one Mn atom on free-standing monolayer GaS with one S vacancy in the upper face | RPBE on r2SCAN+rVV10 geometries (remark: the same calculation in r2SCAN+rVV10 missed its lab check) | −ΔE_ads at the most stable site, relative to the free atom: 2.54 eV | ETS (through-sheet penetration, free atom = 0): 0.11 eV | energy at the most stable site relative to an adatom on the pristine sheet: -2.62 eV | ΔETS for passing through the sheet (ref. adatom on pristine sheet): 0.04 eV
isolated Re atom on a suspended pristine 1H-MoSe2 monolayer | HSE06+rVV10 on r2SCAN+rVV10 geometries (remark: the same calculation in r2SCAN+rVV10 missed its lab check; a second code binds it more weakly) | −ΔE_ads at the most stable site, relative to the free atom: 2.75 eV | ETS (through-sheet penetration, free atom = 0): -0.97 eV